First-principles data

r2SCAN+rVV10 run on biaxially strained (−3.0%) clean Si(001)-(2×1), reaction C (adatom) + Si (top layer) → C (top layer) + Si (adatom) (incorporation of an adatom), 2.22 nm² surface cell finished: mean length of the C atom's bonds to the host (as an adatom) = 1.81 Å, mean length of the C atom's bonds to the host (in the top layer) = 1.83 Å